Computed values

Task: estimate the r2SCAN result for V11Pt [Immm, orthorhombic].
Answer: a 4.272 angstrom, lattice constant b 5.980 angstrom, lattice parameter c 12.49 angstrom, theoretical density 7.859 g/cc, ⟨d_NN⟩ 2.520 angstrom and minimum nearest-neighbour distance 2.496 angstrom